At the r2SCAN level, Ba2Ag7Zn (P-4m2) shows a mean Bader charge (Ba) of 1.32 e, a mean Bader charge (Ag) of -0.38 e and a mean Bader charge (Zn) of 0.01 e.
According to r2SCAN, WCrB (Pnma) has a resistivity times mean free path along worst axis of 11.3 ×10⁻¹⁶ Ω m².
At the r2SCAN level, zirconium indium antimonide (Zr10In3Sb3) (P-62m) shows an energy of formation of -0.61 eV/atom.
According to HSE06, InCrO4Cl (C2/m) has a calculated band gap of 3.62 eV.
At the r2SCAN level, TlBi2GaO6 (R3) shows an electrons per atom (filled shells, Bi 6p) of 1.3, a band centre from the valence band top (filled shells, Bi 6p) of -3.36 eV, an electrons per atom (filled shells, Ga 4s) of 0.5, a band centre from the valence band top (filled shells, Ga 4s) of -5.58 eV, an electrons per atom (filled shells, Ga 4p) of 0.8 and a band centre from the valence band top (filled shells, Ga 4p) of -3.67 eV.
According to r2SCAN, intermetallic YScRuPt (P4mm) has an interband ε2 (3 eV) of 11 and an interband ε2 (5 eV) of 10.
According to HSE06, K6IBr5 (C2/m) has a calculated band gap of 5.34 eV.
At the r2SCAN level, zirconium sulfide (Zr2S3) (P-31c) shows a mean Bader basin volume (Zr) of 13.3 Å³ and a mean Bader basin volume (S) of 26.3 Å³.
According to r2SCAN, V6SnGe (Amm2) has a volume of 14.5 Å³/atom.
At the r2SCAN level, Sc4GaGeN2 (P-6m2) shows a nearest neighbours (Sc–N) of 2.23 Å, a nearest neighbours (Sc–Ge) of 2.86 Å and a nearest neighbours (Sc–Ga) of 2.94 Å.
According to r2SCAN+rVV10, Sn5Sb4Se (I4/mmm) has an energy of formation of -0.08 eV/atom.
According to r2SCAN, intermetallic ZrIr6Zn5 (Cmmm) has a nearest neighbours (Ir–Zn) of 2.57 Å and a nearest neighbours (Zr–Ir) of 2.70 Å.
At the r2SCAN level, Hf(SO4)2 (Pnma) shows an electrons per atom (filled shells, Hf 5d) of 1.7, a band centre from the valence band top (filled shells, Hf 5d) of -5.27 eV, an electrons per atom (filled shells, S 3p) of 1.2, a band centre from the valence band top (filled shells, S 3p) of -6.50 eV, an electrons per atom (filled shells, O 2p) of 4.9 and a band centre from the valence band top (filled shells, O 2p) of -3.16 eV.
According to r2SCAN, intermetallic SrAuGa (Imm2) has a plasma frequency of 3.64 eV, a rms Fermi velocity of 5.00 ×10⁵ m/s, a resistivity times mean free path of 21.0 ×10⁻¹⁶ Ω m², a lowest plasma frequency of 2.18 eV, a highest plasma frequency of 4.99 eV and a resistivity times mean free path along best axis of 11.7 ×10⁻¹⁶ Ω m².
At the r2SCAN level, holmium iron silicide (HoFe2Si2) (I4/mmm) shows a unscreened plasma energy of free electrons of 4.00 eV, a least unscreened plasma energy over polarisations of 3.52 eV, a lowest plasmon of 17.13 eV, a sunlight absorbed by an opaque piece of 47 %, a daylight through a 10 nm film of 32 % and a width of hyperbolic range of 0.00 eV.
According to r2SCAN, intermetallic Rh2FeIn (Fm-3m) has an energy of formation of -0.36 eV/atom.
According to r2SCAN, ScPdAs (Pnma) has a states at the Fermi level of 0.028 per eV per atom.
According to r2SCAN, Cs2U3O8(TeO3)2 (P-1) has an elastic constant (C44) of 19.6 GPa, an elastic constant (C55) of 24.5 GPa, an elastic constant (C66) of 16.1 GPa, an elastic constant (C14) of 9.5 GPa, an elastic constant (C15) of 7.3 GPa and an elastic constant (C16) of -0.9 GPa.
At the r2SCAN level, intermetallic BaIrIn2 (Cmcm) shows an electrons per atom (filled shells, Ba 5p) of 5.9, a band centre from the Fermi level (filled shells, Ba 5p) of -13.60 eV, an electrons per atom (filled shells, Ir 5d) of 8.3, a band centre from the Fermi level (filled shells, Ir 5d) of -2.03 eV, an electrons per atom (filled shells, In 5s) of 1.3 and a band centre from the Fermi level (filled shells, In 5s) of -5.58 eV.
At the r2SCAN level, intermetallic La8ZnIn2 (C2/m) shows a width of hyperbolic range of 0.00 eV and a mean interband ε2 from 800 to 2500 nm of 48.
At the r2SCAN shifted to the HSE06 gap level, CdGaAsS (R3m) shows a calculated onset above band gap of 0.05 eV, an onset of direct absorption at 10 per μm of 2.40 eV, a direct absorption at 589 nm of 5.3 per μm and an efficiency of an ideal solar cell 0.5 μm thick by direct absorption of 30.3 %.
According to r2SCAN, Li8RhO6 (R-3) has a volume of 8.3 Å³/atom.
At the r2SCAN level, intermetallic Ag4In5 (C2/m) shows a reflectance (450 nm) of 82 %, a reflectance (550 nm) of 81 %, a reflectance (633 nm) of 80 % and a reflectance (650 nm) of 80 %.
According to r2SCAN, intermetallic ZrPdCu4 (F-43m) has a states at the Fermi level per eV per atom of its element (Zr 4d) of 0.46, a states at the Fermi level per eV per atom of its element (Pd 4d) of 0.088 and a states at the Fermi level per eV per atom of its element (Cu 3d) of 0.11.